Relaxed structures from a DFT study of an O vacancy near the interface of Al2SiO5 on GaN(0001)

They can include metastable forms and reference structures, such as a clean host or a free molecule. Learned potentials proposed many of the starting structures, and made any amorphous part.

A periodic cell (Al30Ga75H4N75O75Si15, charge +1, net moment 1 μB), relaxed in r2SCAN:
274
Lattice="11.4785 0 0 -0.4415 11.47 0 0.5053 -0.5656 23.5528" pbc="T T T"
N 3.589 0.945 0.017
N 10.277 7.858 0.046
N 7.231 8.627 0.045
N 0.992 10.156 0.016
N 0.47 1.677 0.051
N 2.695 3.982 0.08
N 8.068 5.568 0.057
N 9.376 10.886 0.067
Ga 8.457 0.729 0.533
Ga 5.382 1.518 0.499
Ga 7.567 3.761 0.575
Ga 4.502 4.539 0.591
Ga 1.409 5.311 0.633
Ga 9.867 6.021 0.614
Ga 6.697 6.846 0.641
Ga 3.627 7.557 0.563
Ga 5.84 9.849 0.581
Ga 2.809 10.582 0.6
Ga 2.247 2.209 0.693
Ga 10.697 3.016 0.672
Ga 0.576 8.35 0.651
Ga 8.936 9.097 0.725
Ga -0.337 11.392 0.719
N 8.463 0.705 2.493
N 5.393 1.471 2.469
N 7.59 3.764 2.523
N 4.507 4.522 2.549
N 3.609 7.582 2.535
N 5.837 9.901 2.531
N 2.287 2.213 2.609
N 10.684 2.999 2.599
N 1.417 5.314 2.574
N 9.816 6.055 2.562
N 6.716 6.832 2.584
N 0.553 8.351 2.578
N 8.937 9.118 2.634
N 2.749 10.639 2.551
N -0.355 11.396 2.629
Ga 6.704 0.207 3.179
Ga 3.64 0.947 3.197
Ga 8.903 2.487 3.187
Ga 5.825 3.249 3.175
Ga 2.744 4.019 3.196
Ga 11.134 4.788 3.224
Ga 8.039 5.55 3.196
Ga 4.941 6.312 3.186
Ga 1.875 7.08 3.232
Ga 10.262 7.833 3.23
Ga 7.148 8.617 3.218
Ga 4.071 9.363 3.188
Ga 0.995 10.133 3.237
Ga 9.342 10.912 3.235
Ga 0.524 1.718 3.251
N 6.707 0.2 5.137
N 8.915 2.485 5.14
N 5.827 3.253 5.129
N 8.037 5.552 5.148
N 4.94 6.319 5.142
N 4.063 9.375 5.146
N 3.625 0.955 5.152
N 0.53 1.72 5.187
N 2.737 4.014 5.15
N 11.133 4.781 5.166
N 1.864 7.081 5.173
N 10.247 7.847 5.171
N 7.142 8.62 5.167
N 0.975 10.141 5.182
N 9.348 10.908 5.175
Ga 11.556 -0.061 5.815
Ga 8.466 0.71 5.799
Ga 5.386 1.476 5.782
Ga 2.301 2.233 5.8
Ga 10.681 2.996 5.793
Ga 7.592 3.764 5.771
Ga 4.503 4.537 5.771
Ga 1.423 5.293 5.794
Ga 9.806 6.058 5.785
Ga 6.702 6.83 5.784
Ga 3.632 7.597 5.804
Ga 0.537 8.351 5.804
Ga 8.909 9.117 5.807
Ga 5.815 9.889 5.808
Ga 2.746 10.643 5.812
N 5.379 1.485 7.734
N 7.598 3.767 7.727
N 4.497 4.546 7.725
N 1.423 5.296 7.745
N 9.817 6.057 7.733
N 6.698 6.838 7.741
N 0.535 8.351 7.746
N 11.535 -0.056 7.774
N 8.47 0.711 7.754
N 2.29 2.235 7.769
N 10.692 2.992 7.751
N 3.63 7.606 7.759
N 8.903 9.111 7.768
N 5.799 9.892 7.773
N 2.724 10.647 7.779
Ga 5.819 3.278 8.343
Ga 8.038 5.568 8.32
Ga 6.699 0.21 8.37
Ga 3.624 0.964 8.38
Ga 0.525 1.716 8.403
Ga 8.925 2.495 8.366
Ga 2.747 4.028 8.374
Ga 11.139 4.776 8.354
Ga 4.937 6.32 8.395
Ga 1.871 7.083 8.374
Ga 10.251 7.842 8.37
Ga 7.128 8.618 8.409
Ga 0.939 10.137 8.379
Ga 9.328 10.89 8.413
Ga 4.038 9.373 8.454
N 6.7 0.232 10.316
N 8.943 2.513 10.339
N 5.823 3.299 10.293
N 2.751 4.036 10.348
N 11.157 4.759 10.323
N 8.062 5.592 10.26
N 1.881 7.075 10.316
N 10.276 7.824 10.323
N 0.88 10.136 10.328
N 3.631 0.977 10.355
N 0.529 1.705 10.411
N 4.936 6.315 10.356
N 7.098 8.626 10.38
N 9.283 10.877 10.392
N 3.994 9.385 10.459
Ga 7.599 3.829 10.834
Ga 5.401 1.507 10.897
Ga 2.315 2.26 10.921
Ga 1.433 5.314 10.912
Ga 9.828 6.05 10.863
Ga 6.703 6.817 10.927
Ga 0.561 8.335 10.922
Ga 11.475 -0.085 11.007
Ga 8.441 0.741 10.953
Ga 10.692 3.007 10.968
Ga 4.512 4.552 10.992
Ga 8.897 9.052 11.02
Ga 5.787 9.936 11.008
Ga 2.634 10.68 10.965
Ga 3.621 7.563 11.094
H 9.045 8.741 12.523
O 1.84 11.127 12.599
O 7.613 3.886 12.693
O 9.838 5.681 12.733
O 6.851 6.453 12.73
O 10.974 0.393 12.844
O 8.301 1.111 12.835
O 5.493 1.847 12.769
O 2.293 2.273 12.842
O 1.221 5.434 12.826
O 1.008 8.211 12.759
O 5.659 10.345 12.774
O 4.279 4.229 12.856
O 3.596 7.132 12.88
O 11.117 3.123 12.963
Al 0.634 1.698 13.36
Al 7.124 2.331 13.37
Al 11.196 4.819 13.475
Al 8.221 5.48 13.493
Al 3.956 2.164 13.617
Al 2.153 6.675 13.689
Al 9.456 0.236 13.888
O 8.017 10.17 14.033
Si 2.474 -0.196 14.169
Si 0.617 8.757 14.232
Si 6.312 10.098 14.205
Si 4.353 4.78 14.364
Al 6.409 7.079 14.351
O 10.582 9.118 14.456
O 3.744 0.664 14.607
O 8.2 7.145 14.621
O 1.225 0.795 14.822
O 5.909 8.645 14.761
Al 8.897 8.754 14.796
O 1.771 9.794 14.776
O 8.644 4.582 14.948
O 5.59 5.616 14.91
O 3.022 5.55 15.025
O 1.048 7.358 15.018
O 7.088 2.464 15.054
O 4.101 3.252 15.072
O 6.386 -0.292 15.324
O 11.217 5.122 15.272
O 9.809 0.874 15.449
Si 9.759 4.744 16.012
O 8.767 9.349 16.396
Si 6.668 2.593 16.541
Al 0.143 6.665 16.455
Al 1.238 1.018 16.625
O 1.565 2.88 16.622
Al 3.623 2.494 16.707
O 10.056 3.318 16.788
Al 3.123 5.441 16.82
O 5.303 1.728 16.884
Al 6.152 0.013 16.97
O 9.814 6.104 16.968
O 0.932 10.724 17.021
Al 9.479 1.356 17.055
O 6.658 4.005 17.251
O 11.367 8.161 17.346
O 2.889 1.02 17.402
O 7.617 1.458 17.434
O 1.599 6.135 17.386
Al 11.657 3.179 17.63
O 3.91 4.037 17.629
O 3.983 6.819 17.611
O 6.809 6.863 17.741
Al 2.697 10.788 17.731
Si 8.31 9.703 17.848
O 11.326 1.365 17.876
O 6.708 10.145 17.87
Si 0.465 9.474 17.973
O 4.399 10.818 18.081
O 9.405 -0.228 18.242
Al 8.527 6.731 18.239
O 2.122 9.135 18.292
Si 5.418 6.979 18.513
Al 2.439 7.372 18.481
Al 5.523 4.123 18.582
O 8.642 8.432 18.786
O 11.331 4.125 19.021
O 9.155 2.54 19.154
O 8.853 5.289 19.246
O 11.209 10.167 19.192
Al 10.788 0.174 19.265
O 5.015 8.353 19.266
Al 5.54 10.05 19.25
Al 7.538 1.785 19.411
O 5.34 5.638 19.471
O 6.155 2.83 19.578
Si 9.783 4.041 19.56
O 7.072 0.146 19.999
O 2.06 6.951 20.047
O 10.674 0.926 20.903
O 5.346 10.049 21.081
O 1.72 -0.368 21.243
O 10.156 3.728 21.172
O 7.732 2.116 21.267
O 1.427 2.574 21.284
O 2.33 4.735 21.302
O 9.373 7.311 21.286
O 6.349 7.521 21.333
O 2.926 9.078 21.318
O 8.017 9.854 21.289
O 4.613 2.627 21.392
O 6.655 4.523 21.44
O 0.241 6.007 21.436
O 0.241 8.635 21.427
Si 6.234 2.978 21.531
Si 2.425 6.359 21.503
O 4.05 6.711 21.479
Si 6.754 10.819 21.498
Al 9.467 2.13 21.643
Al 0.465 4.232 21.587
Al 5.656 5.92 21.569
Al 4.595 8.472 21.566
Al 7.926 8.148 21.716
Al 0.842 1.004 21.761
Al 3.054 3.215 21.796
Si 10.861 7.313 21.845
Si 1.511 9.601 21.801
H 4.046 0.379 22.549
H 8.525 5.022 22.589
H 9.883 10.249 22.601
N 7.186 -0.31 23.243
N 6.322 2.717 23.389
N 2.307 6.539 23.353
N 9.464 1.945 23.48
N 11.68 4.175 23.499
N 5.47 5.743 23.532
N 4.62 8.758 23.494

A periodic cell (Al30Ga75H4N75O75Si15, charge +2), relaxed in r2SCAN:
274
Lattice="11.4785 0 0 -0.4415 11.47 0 0.5053 -0.5656 23.5528" pbc="T T T"
N 3.57 0.965 0.022
N 7.206 8.629 0.043
N 0.964 10.17 0.038
N 0.454 1.706 0.083
N 2.673 4.008 0.066
N 8.045 5.579 0.062
N 10.258 7.874 0.053
N 9.358 10.9 0.084
Ga 8.438 0.734 0.542
Ga 5.368 1.531 0.481
Ga 3.588 7.566 0.527
Ga 7.546 3.776 0.576
Ga 4.484 4.553 0.563
Ga 1.385 5.347 0.6
Ga 9.845 6.039 0.603
Ga 6.658 6.852 0.618
Ga 5.815 9.851 0.569
Ga 2.785 10.597 0.596
Ga 2.234 2.24 0.691
Ga 10.689 3.05 0.683
Ga 0.561 8.361 0.653
Ga 8.909 9.105 0.723
Ga -0.354 11.413 0.728
N 8.445 0.721 2.505
N 5.378 1.488 2.467
N 7.572 3.781 2.528
N 4.49 4.539 2.538
N 3.588 7.603 2.526
N 5.818 9.92 2.528
N 0.072 -0.051 2.643
N 2.274 2.236 2.615
N 10.672 3.024 2.613
N 1.399 5.339 2.561
N 9.799 6.077 2.561
N 6.693 6.848 2.574
N 0.535 8.374 2.589
N 8.918 9.137 2.639
N 2.733 10.662 2.557
Ga 6.685 0.223 3.178
Ga 3.625 0.968 3.195
Ga 8.888 2.508 3.182
Ga 5.806 3.269 3.165
Ga 2.725 4.046 3.182
Ga 11.121 4.815 3.216
Ga 8.018 5.572 3.182
Ga 4.918 6.333 3.168
Ga 1.859 7.104 3.228
Ga 10.248 7.855 3.229
Ga 7.126 8.631 3.204
Ga 4.051 9.38 3.179
Ga 0.981 10.155 3.239
Ga 9.329 10.931 3.235
Ga 0.511 1.74 3.255
N 6.694 0.222 5.144
N 8.901 2.508 5.139
N 5.81 3.275 5.128
N 2.718 4.043 5.147
N 8.019 5.575 5.141
N 4.92 6.347 5.134
N 3.611 0.979 5.163
N 0.514 1.741 5.203
N 11.12 4.807 5.16
N 1.848 7.114 5.182
N 10.239 7.875 5.181
N 7.123 8.642 5.159
N 4.046 9.402 5.151
N 0.968 10.17 5.192
N 9.341 10.936 5.181
Ga 11.55 -0.044 5.83
Ga 8.457 0.735 5.796
Ga 5.374 1.499 5.781
Ga 2.287 2.262 5.797
Ga 10.664 3.026 5.787
Ga 7.578 3.787 5.76
Ga 4.487 4.564 5.756
Ga 1.405 5.325 5.786
Ga 9.79 6.079 5.77
Ga 6.683 6.852 5.772
Ga 3.62 7.625 5.807
Ga 0.528 8.39 5.821
Ga 8.888 9.146 5.79
Ga 5.8 9.908 5.806
Ga 2.733 10.666 5.823
N 5.373 1.506 7.742
N 10.672 3.027 7.748
N 7.589 3.786 7.72
N 4.485 4.576 7.714
N 1.404 5.337 7.739
N 9.802 6.076 7.714
N 6.683 6.857 7.733
N 8.881 9.15 7.746
N 11.543 -0.046 7.808
N 8.471 0.735 7.755
N 2.274 2.266 7.778
N 3.623 7.642 7.773
N 0.532 8.413 7.784
N 5.79 9.912 7.78
N 2.722 10.677 7.811
Ga 5.809 3.31 8.326
Ga 8.025 5.588 8.311
Ga 10.22 7.87 8.323
Ga 6.705 0.227 8.364
Ga 3.615 0.998 8.38
Ga 0.493 1.748 8.387
Ga 8.912 2.519 8.374
Ga 2.732 4.075 8.354
Ga 11.126 4.811 8.359
Ga 4.925 6.345 8.398
Ga 1.86 7.118 8.379
Ga 7.123 8.632 8.401
Ga 9.321 10.912 8.418
Ga 4.038 9.405 8.479
Ga 0.962 10.187 8.464
N 8.043 5.601 10.245
N 10.227 7.858 10.239
N 6.715 0.241 10.312
N 5.812 3.329 10.275
N 2.729 4.092 10.32
N 11.148 4.801 10.333
N 1.865 7.128 10.319
N 3.621 1.041 10.369
N 0.473 1.737 10.38
N 8.928 2.525 10.356
N 4.912 6.335 10.367
N 7.108 8.625 10.369
N 9.29 10.897 10.404
N 4.015 9.428 10.512
N 0.957 10.221 10.536
Ga 5.431 1.535 10.848
Ga 2.244 2.323 10.831
Ga 7.585 3.846 10.84
Ga 1.422 5.368 10.938
Ga 9.802 6.097 10.857
Ga 6.693 6.821 10.931
Ga 0.495 8.356 10.885
Ga 11.447 -0.032 11.046
Ga 8.448 0.747 10.986
Ga 10.669 3.052 10.986
Ga 4.493 4.56 10.989
Ga 8.899 9.06 11.02
Ga 5.833 9.937 11.017
Ga 3.598 7.588 11.104
Ga 2.751 10.777 11.102
H 9.117 8.803 12.528
O 0.27 7.86 12.622
O 5.518 1.75 12.734
O 2.173 2.282 12.722
O 7.562 3.823 12.693
O 9.753 5.642 12.69
O 6.808 6.402 12.717
O 4.22 4.064 12.835
O 5.891 10.283 12.786
O 11.046 0.382 12.936
O 8.354 1.048 12.895
O 1.273 5.364 12.855
O 3.521 7.176 12.887
O 11.08 3.136 12.981
O 3.348 0.093 13.09
Al 3.859 2.012 13.324
Al 0.63 1.742 13.433
Al 7.127 2.256 13.38
Al 11.158 4.865 13.431
Al 8.168 5.396 13.523
Al 2.341 6.404 13.846
O 1.02 9.912 13.916
Al 9.501 0.209 13.998
Si 0.417 8.433 14.078
Si 6.435 10.005 14.249
O 8.178 10.051 14.167
Si 4.365 4.455 14.405
Al 6.302 6.941 14.355
Si 2.079 11.015 14.383
O 8.069 6.969 14.697
O 1.515 0.907 14.846
O 5.606 5.362 14.824
O 5.955 8.562 14.774
O 8.71 4.45 14.916
O 4.016 2.871 14.965
O 1.392 7.432 14.959
O 10.589 8.158 14.996
Al 8.837 8.512 15.007
O 7.054 2.412 15.053
O 3.072 5.266 15.065
O 11.171 5.284 15.178
O 6.515 -0.349 15.336
O 9.966 0.918 15.532
O 3.045 10.576 15.554
Si 9.783 4.797 15.99
Al 11.5 6.841 16.293
Si 6.653 2.536 16.548
O 8.836 9.303 16.515
Al 1.046 0.711 16.593
O 0.347 10.486 16.616
Al 3.572 2.396 16.795
O 1.85 3.321 16.808
O 10.229 3.418 16.787
O 5.293 1.654 16.876
Al 2.855 5.084 16.908
O 9.712 6.159 16.928
Al 6.304 -0.025 16.996
Al 9.55 1.482 17.148
O 1.387 5.993 17.24
O 2.687 0.888 17.321
O 6.75 3.935 17.268
Al 2.993 10.703 17.287
O 7.637 1.397 17.418
O 4.065 3.925 17.63
O 3.768 6.653 17.616
Al 0.339 3.307 17.667
O 6.664 6.8 17.734
O 0.155 7.998 17.679
O 11.421 1.455 17.858
Si 0.518 9.539 17.9
O 6.787 10.116 17.944
O 2.185 9.281 18.028
Si 8.375 9.681 17.965
O 4.522 10.876 18.072
Al 8.403 6.677 18.224
O 9.491 -0.242 18.323
Al 2.091 7.36 18.266
Si 5.215 6.913 18.461
Al 5.594 4.118 18.582
O 8.609 8.35 18.853
O 9.202 2.499 19.027
O 11.37 4.112 19.127
O 8.817 5.224 19.197
O 4.931 8.32 19.205
Al 5.518 9.977 19.228
O 11.44 10.312 19.172
Al 10.882 0.217 19.297
Al 7.58 1.765 19.431
Si 9.783 4.015 19.535
O 5.281 5.604 19.494
O 6.209 2.827 19.599
O 2.02 7.011 19.923
O 7.119 0.163 20.05
O 10.694 0.961 20.93
O 5.345 10.026 21.05
O 10.114 3.731 21.162
O 2.299 4.773 21.242
O 1.732 -0.33 21.322
O 7.788 2.176 21.256
O 1.43 2.599 21.288
O 9.347 7.258 21.314
O 6.303 7.528 21.325
O 2.873 9.057 21.343
O 8.018 9.825 21.31
O 4.618 2.716 21.375
O 6.672 4.564 21.442
O 0.284 6.069 21.433
Si 2.344 6.415 21.395
O 3.986 6.727 21.449
O 0.173 8.694 21.442
Si 6.254 3.017 21.493
Al 0.452 4.257 21.519
Al 5.598 5.921 21.491
Al 4.551 8.469 21.547
Si 6.753 10.792 21.493
Al 9.486 2.141 21.7
Al 7.897 8.116 21.703
Al 0.856 1.042 21.795
Al 3.049 3.274 21.772
Si 10.84 7.341 21.85
Si 1.476 9.622 21.817
H 4.016 0.396 22.554
H 8.5 5.028 22.594
H 9.866 10.26 22.618
N 7.171 -0.312 23.241
N 2.276 6.563 23.334
N 6.316 2.726 23.373
N 9.453 1.954 23.523
N 11.653 4.198 23.469
N 5.433 5.754 23.504
N 4.594 8.777 23.488

A periodic cell (Al30Ga75H4N75O75Si15), relaxed in r2SCAN:
274
Lattice="11.4785 0 0 -0.4415 11.47 0 0.5053 -0.5656 23.5528" pbc="T T T"
N 3.582 0.974 0.018
N 7.221 8.606 0.023
N 0.994 10.17 0.036
N 0.472 1.7 0.089
N 2.692 4.008 0.103
N 8.069 5.574 0.076
N 10.285 7.873 0.083
N 9.378 10.889 0.072
Ga 8.449 0.74 0.478
Ga 5.394 1.526 0.453
Ga 7.572 3.756 0.546
Ga 3.62 7.607 0.517
Ga 5.853 9.87 0.523
Ga 4.497 4.568 0.595
Ga 1.417 5.343 0.65
Ga 9.868 6.03 0.62
Ga 6.68 6.843 0.624
Ga 2.815 10.608 0.583
Ga 2.247 2.236 0.701
Ga 10.689 3.037 0.672
Ga 0.582 8.37 0.673
Ga 8.916 9.099 0.711
Ga -0.339 11.408 0.72
N 8.465 0.707 2.47
N 5.396 1.47 2.454
N 7.595 3.762 2.518
N 3.608 7.6 2.526
N 5.842 9.903 2.504
N 2.752 10.647 2.547
N 2.291 2.219 2.624
N 10.687 3.005 2.612
N 4.504 4.529 2.563
N 1.422 5.323 2.599
N 9.819 6.06 2.577
N 6.715 6.828 2.582
N 0.555 8.362 2.602
N 8.935 9.12 2.631
N -0.352 11.401 2.638
Ga 6.708 0.208 3.153
Ga 3.648 0.951 3.189
Ga 8.903 2.485 3.172
Ga 5.828 3.249 3.154
Ga 2.746 4.024 3.204
Ga 11.138 4.792 3.227
Ga 8.037 5.545 3.184
Ga 4.935 6.321 3.169
Ga 1.882 7.093 3.237
Ga 10.263 7.84 3.231
Ga 7.144 8.615 3.195
Ga 4.078 9.371 3.169
Ga 1.001 10.143 3.239
Ga 9.341 10.916 3.219
Ga 0.526 1.722 3.254
N 6.714 0.196 5.122
N 8.918 2.476 5.133
N 5.827 3.243 5.121
N 8.039 5.538 5.144
N 4.938 6.306 5.132
N 4.067 9.368 5.138
N 3.629 0.946 5.152
N 0.534 1.709 5.2
N 2.737 4.003 5.162
N 11.137 4.774 5.173
N 1.863 7.078 5.184
N 10.259 7.843 5.179
N 7.148 8.608 5.152
N 0.983 10.137 5.187
N 9.357 10.904 5.168
Ga 11.566 -0.076 5.828
Ga 8.473 0.703 5.79
Ga 5.389 1.467 5.776
Ga 2.308 2.22 5.812
Ga 10.681 2.988 5.792
Ga 7.591 3.748 5.765
Ga 4.505 4.523 5.771
Ga 1.427 5.285 5.801
Ga 9.808 6.05 5.779
Ga 6.7 6.815 5.766
Ga 3.638 7.584 5.794
Ga 0.547 8.355 5.824
Ga 8.914 9.113 5.792
Ga 5.824 9.882 5.784
Ga 2.752 10.633 5.816
N 8.486 0.694 7.742
N 5.378 1.463 7.729
N 10.691 2.977 7.748
N 7.594 3.736 7.723
N 4.493 4.513 7.73
N 9.82 6.042 7.723
N 6.694 6.803 7.721
N 3.636 7.569 7.741
N 8.918 9.1 7.747
N 5.82 9.874 7.741
N 11.557 -0.089 7.795
N 2.3 2.203 7.784
N 1.429 5.276 7.751
N 0.555 8.359 7.779
N 2.739 10.618 7.784
Ga 8.04 5.538 8.309
Ga 6.711 0.196 8.351
Ga 3.636 0.922 8.408
Ga 0.521 1.698 8.404
Ga 8.928 2.476 8.379
Ga 5.815 3.25 8.361
Ga 2.743 4 8.399
Ga 11.142 4.764 8.359
Ga 4.933 6.284 8.399
Ga 1.881 7.062 8.387
Ga 10.258 7.828 8.361
Ga 7.144 8.584 8.366
Ga 4.064 9.331 8.422
Ga 9.338 10.874 8.418
Ga 0.977 10.138 8.463
N 8.059 5.543 10.238
N 6.71 0.215 10.282
N 8.943 2.486 10.348
N 5.807 3.258 10.312
N 11.155 4.752 10.312
N 1.884 7.051 10.321
N 10.283 7.809 10.3
N 7.132 8.565 10.311
N 3.641 0.899 10.382
N 0.509 1.683 10.381
N 2.725 3.982 10.377
N 4.922 6.252 10.36
N 4.063 9.294 10.373
N 9.296 10.861 10.393
N 0.955 10.157 10.476
Ga 5.404 1.459 10.932
Ga 2.298 2.177 10.919
Ga 7.589 3.792 10.858
Ga 9.816 6.035 10.855
Ga 6.702 6.772 10.893
Ga 0.559 8.311 10.935
Ga 5.831 9.876 10.915
Ga 11.469 -0.078 11.048
Ga 8.437 0.71 10.976
Ga 10.699 3.001 10.978
Ga 4.488 4.497 11.043
Ga 1.424 5.295 10.956
Ga 8.899 9.024 11.005
Ga 3.628 7.523 11.108
Ga 2.787 10.573 11.094
H 9.036 8.759 12.5
O 5.968 10.308 12.641
O 7.571 3.822 12.71
O 9.778 5.669 12.702
O 6.812 6.384 12.679
O 5.477 1.796 12.8
O 2.287 1.91 12.8
O 0.871 8.131 12.757
O 11.035 0.354 12.904
O 8.332 1.056 12.863
O 11.141 3.144 12.882
O 4.129 4.114 12.892
O 1.18 5.45 12.852
O 3.543 7.087 12.89
O 3.184 10.358 12.866
Al 7.122 2.262 13.426
Al 0.605 1.726 13.504
Al 11.136 4.829 13.482
Al 8.18 5.425 13.52
Al 3.899 2.123 13.634
Al 2.11 6.69 13.775
Al 9.475 0.137 13.914
Si 6.397 10.028 14.134
O 8.085 10.054 14.102
Si 0.445 8.813 14.164
Al 6.275 6.99 14.28
O 1.121 10.283 14.291
Si 4.194 4.715 14.416
Si 2.773 10.576 14.405
O 10.403 8.758 14.527
O 5.873 8.6 14.646
O 3.847 0.652 14.723
O 8.045 6.988 14.654
O 5.491 5.529 14.833
O 8.789 4.451 14.864
Al 8.748 8.578 14.957
O 7.047 2.398 15.104
O 3.94 3.2 15.11
O 2.894 5.509 15.07
O 1.159 7.607 15.091
O 6.43 -0.322 15.197
O 0.884 1.706 15.161
O 11.213 5.285 15.242
O 9.77 0.726 15.488
Si 9.796 4.763 16.018
Al 5.093 0.138 16.119
Al 0.086 6.788 16.434
O 8.583 9.161 16.531
Al 1.005 0.795 16.558
Si 6.696 2.539 16.622
Al 3.469 2.534 16.823
O 10.168 3.41 16.845
O 0.654 10.537 16.813
O 5.233 1.756 16.864
Al 2.786 5.127 16.941
O 9.699 6.126 16.931
O 1.808 3.511 16.986
Al 9.447 1.198 17.074
Al 2.557 10.484 17.078
O 2.696 0.921 17.164
O 6.655 3.996 17.254
O 1.461 6.216 17.411
O 11.139 8.144 17.448
O 7.769 1.654 17.552
O 3.891 6.614 17.575
Al 0.247 3.248 17.702
O 4.001 3.982 17.748
O 4.229 10.681 17.661
O 6.73 6.859 17.816
O 11.347 1.399 17.892
Si 0.364 9.426 17.991
Si 8.256 9.597 18.01
O 2.02 9.064 18.107
O 9.48 -0.314 18.235
O 6.732 9.984 18.181
Al 8.483 6.708 18.25
Al 2.456 7.357 18.431
Si 5.278 6.9 18.484
Al 5.551 4.135 18.603
O 8.707 8.332 18.929
Al 5.245 9.934 18.947
O 11.396 4.145 19.154
O 4.698 8.264 19.198
O 11.319 10.238 19.244
Al 10.803 0.189 19.304
O 8.865 5.286 19.271
Al 7.612 1.891 19.438
O 9.275 2.562 19.394
O 5.291 5.63 19.54
O 6.188 2.876 19.631
Si 9.842 4.101 19.65
O 2.053 7.008 20.023
O 7.474 0.326 20.158
O 5.376 10.117 20.822
O 10.71 0.946 20.942
O 1.723 -0.32 21.319
O 1.449 2.606 21.33
O 10.197 3.846 21.282
O 2.355 4.769 21.309
O 6.301 7.576 21.277
O 2.916 9.157 21.306
O 8.06 9.784 21.337
O 7.752 2.351 21.364
O 4.628 2.676 21.422
O 9.393 7.216 21.355
Si 6.816 10.792 21.38
Si 6.248 3.06 21.536
O 6.62 4.618 21.494
Al 5.583 5.975 21.517
O 0.364 6.078 21.507
Si 2.361 6.404 21.487
O 3.993 6.787 21.513
Al 4.586 8.546 21.465
O 0.216 8.679 21.463
Al 9.476 2.195 21.576
Al 0.503 4.261 21.592
Al 7.926 8.09 21.666
Al 0.842 1.046 21.796
Al 3.074 3.255 21.811
Si 1.501 9.642 21.813
Si 10.88 7.335 21.884
H 4.023 0.407 22.551
H 8.538 5.032 22.608
H 9.887 10.241 22.606
N 7.178 -0.329 23.189
N 6.306 2.75 23.429
N 2.304 6.566 23.387
N 4.626 8.815 23.441
N 9.478 1.954 23.457
N 11.697 4.202 23.529
N 5.444 5.777 23.538
